Simulation summary

With PBEsol, we obtain for ordered In0.5Ga0.5P0.5As0.5 (R3m) ((0001)-plane biaxial strain: -1%) a lowest Γ-point phonon frequency excluding acoustic modes (imaginary reported as negative) of 52.04 cm-1.
Calculations on willemite-II trisilicon tetranitride (sheared by +2.25% between the [001] and [110] axes) with LDA (remark: doubtful) yield a hole effective mass (harmonic mean over directions) of 1.221 m0.